Computed values

r2SCAN meta-GGA gives Y substituting for La in La6RhCo2 (P-31m) (1 in 18) a lattice constant a of 7.094 Å, a lattice constant c of 6.656 Å, a mean distance from the doped site to its 3 nearest neighbours of 2.769 Å and a change in volume per atom of -0.940 %.
DFT (PBEsol) gives the (001) facet of monoclinic RhPtPd4 (#12) (8.4-Å-thick slab) a work function of 5.36 eV.
r2SCAN+rVV10 predicts that the (110) facet of cubic MgYNiCu (#216) (4.6-Å-thick slab) has a work function of 2.95 eV.
r2SCAN meta-GGA gives In2Ga2BAs5 (I-4m2) a lattice constant a of 3.965 Å and a lattice constant c of 29.14 Å.
r2SCAN meta-GGA gives the point defect Co_Ni in tetragonal MoNi2Cu (#123) (sublattice concentration 1/16) a lattice constant a of 2.622 Å, a lattice constant c of 6.931 Å, a mean distance from the doped site to its 12 nearest neighbours of 2.560 Å and a change in volume per atom of -0.047 %.
PET-OMat-S (machine-learned potential) predicts that Pb substituting for Si (site 3 of 3) in Fe11Si5 (Pm-3m) (1 in 10) has a substitution energy of 4.38 eV.
r2SCAN meta-GGA predicts that a film with its surfaces parallel to the (100) planes of CaRuP (approximately 12 Å thick, indexed in the ordered unit cell, with Sr on the outermost Ca sites) has a work function of 2.62 eV.
DFT (PBEsol) predicts that the (010) facet of monoclinic YPt2In (#11) (4.4-Å-thick slab) has a surface energy of 1.25 J/m2.
HSE06 hybrid DFT predicts that the (100) facet of orthorhombic Pd6CuZn2 (#69) (4.0-Å-thick slab) (remark: doubtful: it includes the strain energy of another functional's geometry) has a surface energy of 1.45 J/m2.
DFT (PBEsol) predicts that orthorhombic W2TiVO8 (#44) (remark: without LO-TO splitting) has a highest zone-center phonon of 772 cm-1.
HSE06 hybrid DFT gives the (001) facet of orthorhombic Ba5P4 (#64) (16.7-Å-thick slab) a computed smallest direct gap of 1.297 eV.
r2SCAN meta-GGA predicts that the point defect v_In⁰ (next to 4 Sb) in orthorhombic In3Ga3PSb5 (#25) (24-atom supercell, referenced to the pure elements) (remark: doubtful) has a formation energy of 2.50 eV.
r2SCAN meta-GGA predicts that the (11-20) surface of In3Cu2Co2Sb3 (P3m1) (8.3 Å film) has a density of states within about 0.2 eV of the Fermi level of 0.531 states/eV per atom.
DFT (PBEsol) predicts that a film with its surfaces parallel to the (11-20) planes of MgTi3O6 (approximately 8 Å thick, indexed in the ordered unit cell, with N on the outermost O sites) has a mean distance to the nearest neighbour of 1.880 Å, a height between the outermost atoms of 6.931 Å and a distance from a replaced site to the nearest atom of the rest of the film of 1.781 Å.
HSE06 hybrid DFT predicts that the (11-20) surface of Sn3Ge4C (P3m1) (6.1 Å film) (remark: doubtful: it includes the strain energy of another functional's geometry) has a surface energy of 0.50 J/m2.
HSEsol gives tetragonal Hf2MoRu (#123) a density of states within about 0.2 eV of the Fermi level of 0.700 states/eV per atom and a mean Fermi velocity of 5.984 10⁵ m/s.